Simulation summary

## NiGe4 [P3121]
SevenNet-l3i5 (machine-learned potential) results
shear modulus (Hill average): 19.22 GPa
Young's modulus (Hill average): 53.61 GPa
elastic constant C11: 106.1 GPa
elastic constant C12: 67.87 GPa
elastic constant C13: 74.31 GPa
elastic constant C33: 125.0 GPa

## Sr2Zn3GaSn4 [P-4m2]
GGA-PBEsol results
remark: doubtful
density of states within about 0.2 eV of the Fermi level: 0.261 states/eV per atom

## Mg2Zn2TeS3 [Cm]
DD-r²SCANH results
calculated band gap: 3.04 eV

## Bi4Sb2Se3 [P-3m1]
MACE-MPA-0+D3(BJ) (machine-learned potential) results
elastic constant C44: 23.66 GPa
Poisson's ratio (Hill average): 0.327

## monoclinic F6GaH6InN2 [Cm], +1% biaxial strain in the (001) plane
GGA-PBEsol results
remark: doubtful
hole mass (harmonic mean over directions): 4.440 m_e

## tetragonal Ge4Ir5RuTa2 [I4/mmm]
GGA-PBEsol results
energy of formation: -0.32 eV per atom

## cubic Bi2Ru [Fm-3m]
HSE results
remark: without LO-TO splitting
top optical phonon: 147 cm⁻¹

## tetragonal NiP2Si [P-4m2]
MACE-MPA-0 (machine-learned potential) results
shear modulus (Hill average): 27.62 GPa
Young's modulus (Hill average): 74.07 GPa
elastic constant C11: 110.1 GPa
elastic constant C12: 39.44 GPa
elastic constant C13: 76.37 GPa
elastic constant C33: 117.8 GPa

## VSe [P63/mmc], +2.4% biaxial strain in the (10-10) plane
HISS results
remark: not the ground state
calculated band gap: 2.55 eV

## tetragonal BGaN2 [P-4m2], +1% uniaxial strain along [110]
GGA-PBEsol results
energy relative to the unstrained cell: 0.778 meV/atom
uniaxial stress, positive in tension: 3.169 GPa

## hexagonal BI3 (boron triiodide) [P6_3/m], at 8 GPa
PET-OMat-S+D3(BJ) (machine-learned potential) results
shear modulus (Hill average): 12.53 GPa
Young's modulus (Hill average): 34.53 GPa
elastic constant C11: 92.65 GPa
elastic constant C12: 35.74 GPa
elastic constant C13: 26.45 GPa
elastic constant C33: 69.11 GPa

## triclinic Al2SSeTe [P1]
GGA-PBEsol results
remark: doubtful: it relaxed to a cell whose proportions differ from the given one's by over 8%
median energy of the optical transitions: 5.105 eV

## tetragonal Co8Ta2TiW [P-4m2]
GGA-PBEsol results
volume: 12.0 Å³ per atom

## Mo2S2SeTe [P3m1], -1% biaxial strain in the (0001) plane
r²SCAN+D3(BJ) results
remark: without LO-TO splitting
top optical phonon: 439 cm⁻¹

## YZr4O10 [I4/m], +4.5% shear strain between [110] and [001]
r²SCAN results
mean distance to the nearest neighbour: 2.189 Å
shortest distance from Zr to its first shell of neighbours: 2.169 Å
longest distance from Zr to its first shell of neighbours: 2.275 Å

## triclinic C8H10BrNO [P-1]
rVV10 results
mean electron mass: 2.89 electron masses

## rhombohedral Hg2Mg3Se5 [R3m]
PBEsol+D3 results
remark: doubtful: it includes the strain energy of another functional's geometry
energy of formation: -0.82 eV per atom

## rhombohedral CuO (cupric oxide) [R3m]
WC results
calculated band gap: 0.00 eV

## rhombohedral Be2Mg5S4Se3 [R3m]
PET-MAD-S 1.6+D3(BJ) (machine-learned potential) results
lowest optical phonon at the zone centre (negative if imaginary): 29.47 cm⁻¹

## tetragonal Al2Ni3Zn [P4/mmm]
HSE results
remark: doubtful: it includes the strain energy of another functional's geometry
energy of formation: -0.58 eV per atom

## tetragonal AgV7 [I4/mmm]
HSE results
remark: doubtful: it includes the strain energy of another functional's geometry
energy of formation: 0.15 eV per atom

## SSeTi, 2D sheet
GFN1-xTB (tight binding) results
remark: doubtful: the gap is so narrow that the bands may be crossed or inverted
calculated smallest direct gap: 0.079 eV

## Zn2InP2 [I4/mmm]
PET-OMAD-S (machine-learned potential) results
elastic constant C11: 93.93 GPa
elastic constant C12: 26.88 GPa
elastic constant C13: 38.85 GPa
elastic constant C33: 71.07 GPa
elastic constant C44: -8.69 GPa

## monoclinic Ag4Pd2Ti [C2/m], at 10 GPa
GGA-PBEsol results
volume: 14.9 Å³ per atom